Computed values

formula; case; theory; remark; infrared intensity I⊥ (per cell, field perpendicular to the surface plane) [km/mol]
OH-terminated α-cristobalite SiO2(101) with 4.9 single Si-OH groups per nm²; "band of the Hf-O stretch of O bonded to Hf and Zn (mixed with the Zn-O stretch of O bonded to Hf and Zn; Si-O stretch of OH bonded to Si; one mode per cell) at the reacting site after the step Zn-O-H* + HfCl4 → Zn-O-HfCl3* + HCl (earlier: ZnMe2 binds at O-H and loses Me as CH4, then H2O replaces the grafted group's Me with OH, releasing CH4), slab model with a cell area of 1.6 nm²"; r²SCAN+rVV10; "not checked against measurements; the product may have lower forms"; 28